crystal  case  functional  remark  result
a shorted capacitor of polar (Pca21) HfO2 (111) between Ru(0001) electrodes  6 cation planes thick, hcp Ru strained to fit the film, abrupt single-domain model, polarization counted from cubic fluorite, polarized from bottom to top, with one O vacancy just above cation plane 5 from the bottom (by its place in the cubic fluorite), on a site that is fourfold in the bulk, one per 45 Å², neutral cell  RPBE on r²SCAN+rVV10 geometries  not checked against measurements; includes a slide or shear of the stack  defect formation energy of the vacancy (chemical potential from O2 at 0 K, no correction applied) 5.27 eV
a shorted capacitor of polar (Pca21) ZrO2 (111) between Ru(0001) electrodes  6 cation planes thick, hcp Ru strained to fit the film, abrupt single-domain model, polarization counted from cubic fluorite, polarized from bottom to top, with one O vacancy just under cation plane 6 from the bottom (by its place in the cubic fluorite), on a site that is fourfold in the bulk, one per 46 Å², neutral cell  PBEsol on r²SCAN+rVV10 geometries  not checked against measurements; includes a slide or shear of the stack; includes the electrode's rearranging  defect formation energy of the vacancy (chemical potential from O2 at 0 K, no correction applied) 5.12 eV
wurtzite-phase Al0.67Sc0.33N (0001) layer between two grounded Ti-terminated TiN (111) contacts  8 cation planes thick, ordered alloy with zigzag chains of the rarer cation, rock-salt TiN strained to fit the film, abrupt single-domain model, polarized from bottom to top, with one N vacancy in the layer of cation plane 5 from the bottom, one per 55 Å², neutral cell  LDA on r²SCAN+rVV10 geometries  not checked against measurements; the electrode is strained by up to 5.6%  defect formation energy of the vacancy (chemical potential from N2 at 0 K, no correction applied) 4.77 eV
shorted MIM capacitor with a wurtzite AlN(0001) dielectric and W(110) electrodes  8 cation planes thick, bcc W strained to fit the film, abrupt single-domain model, polarized from bottom to top, with one N vacancy in the outermost layer at the bottom interface, one per 42 Å², neutral cell  r²SCAN+rVV10  not checked against measurements  defect formation energy of the vacancy (chemical potential from N2 at 0 K, no correction applied) 3.14 eV; electron donation from the defect to the bottom electrode (BE) atoms by Bader partitioning 0.86; electrons transferred from defect to top-electrode atoms (Bader) 0.03